Calculated properties

Within WC, Ba2CaWO6 (I4/m) (remark: doubtful: it includes the strain energy of another functional's geometry) is found to have an E$_f$ of -2.88 eV/atom.
Pb$_3$HgS$_4$ (P4/mmm, #123) was studied in optB88-vdW (remark: doubtful: it includes the strain energy of another functional's geometry), where its E$_f$ equals -0.55 eV/atom.
Sr$_2$Ru$_4$Ge$_2$AsP (Amm2, #38) was studied in PET-OMAD-S (machine-learned potential), where its E$_f$ equals -0.68 eV/atom.
ZnCd$_2$S$_2$Se (P1, #1) was studied in PET-OMAD-S (machine-learned potential), where its E$_f$ equals -0.54 eV/atom.